{"compound": "freestanding (111)-oriented monoclinic Hf0.5Zr0.5O2 (P21/c) thin film with a thickness of 5 cation layers", "system": "Hf and Zr on alternate atomic planes, top and bottom surfaces each with 1 × (2 Cl in place of one O) per 49 Å² cell", "method": "one-shot HSE06 on r2SCAN+rVV10 orbitals and geometries", "remark": "not checked against measurements", "surface energy per unit area (mean of both faces, relative to the crystal and free HCl and H2O at 0 K) [J m-2]": 0.84, "energy measured from bulk monoclinic (P21/c) and reservoirs of free HCl and H2O at 0 K [meV per cation]": 257.3, "surface reaction energy for HCl on the bare film, per O swapped for 2 Cl with H2O eliminated (negative if downhill) [eV]": -1.383, "ionization energy shift with respect to the bare film (referenced to the bulk band edge, average of both faces) [eV]": 1.04}
{"compound": "freestanding (010)-oriented monoclinic ZrO2 (P21/c) thin film with a thickness of 6 cation layers", "system": "bare surfaces", "method": "r2SCAN+rVV10", "remark": "not checked against measurements", "surface energy per unit area (mean of both faces) [J m-2]": 1.60, "total energy relative to the bulk m-phase (P21/c) [meV per cation]": 446.6, "size of the vacuum-level shift from one face to the other [eV]": 0.00}
{"compound": "freestanding HfO2 membrane with (100) faces and 7 cation layers, derived from the antipolar orthorhombic Pbca polymorph", "system": "bare slab, Miller indices for a 10.0 × 5.2 × 5.0 Å cell", "method": "HSE06 on r2SCAN+rVV10 geometries", "remark": "not checked against measurements", "surface energy per unit area (mean of both faces) [J m-2]": 2.00, "total energy relative to the bulk m-phase (P21/c) [meV per cation]": 526.9, "E_rel of the parent crystal (reference: bulk monoclinic P21/c) [meV per cation]": 57.8, "size of the vacuum-level shift from one face to the other [eV]": 0.24}